Computed values

| Compound | Symmetry | Theory | Remark | Result |
|---|---|---|---|---|
| scheelite CaWO$_4$(001) on a cubic PbTe(100) substrate | - | r²SCAN+rVV10 | - | separation work 0.293 J m⁻²; minimum distance across the interface d$_{min}$ 2.93 angstrom; interface dipole potential -0.0850 eV |
| trigonal MgAl$_2$C$_2$(10$\bar{1}$1) grown on tetragonal Ca$_4$As$_2$O(001) | - | r²SCAN+rVV10 with HSE06 band edges | - | valence band offset (MgAl$_2$C$_2$ relative to Ca$_4$As$_2$O) 0.514 eV; conduction band offset (MgAl$_2$C$_2$ relative to Ca$_4$As$_2$O) 1.18 eV |
| monoclinic Nb$_6$C$_5$(021)/hexagonal BN(0001) Schottky contact | - | r²SCAN+rVV10 with HSE06 band edges | this method failed a lab check: a barrier's change between two metals on one substrate | n-type Schottky barrier height 1.59 eV; p-type Schottky barrier height 3.92 eV |
| Th$_2$SnO$_2$ | I4/mmm, No. 139 | r2SCAN meta-GGA | - | ΔH$_f$ -2.76 eV per atom |
| rhombohedral Sb(0001) on a hexagonal Si$_3$N$_4$(10$\bar{1}$0) substrate | - | r²SCAN+rVV10 | - | minimum distance across the interface d$_{min}$ 2.11 angstrom; interface dipole potential -0.882 eV |
| tetragonal SnF$_4$(001) grown on tetragonal AgGaS$_2$(101) | - | r²SCAN+rVV10 with HSE06 band edges | - | valence band offset (SnF$_4$ relative to AgGaS$_2$) -4.87 eV; conduction band offset (SnF$_4$ relative to AgGaS$_2$) -1.60 eV |
| monolayer MoTeS stacked on monolayer PtS$_2$ | - | r²SCAN+rVV10 with HSE06 band edges | this method failed a lab check: barrier for holes | valence band offset (PtS$_2$ relative to MoTeS) -0.684 eV |
| trigonal SiO$_2$(10$\bar{1}$0) grown on rhombohedral MgB$_9$N(0001) | - | r²SCAN+rVV10 with HSE06 band edges | - | valence band offset (SiO$_2$ relative to MgB$_9$N) -3.68 eV; conduction band offset (SiO$_2$ relative to MgB$_9$N) 1.83 eV |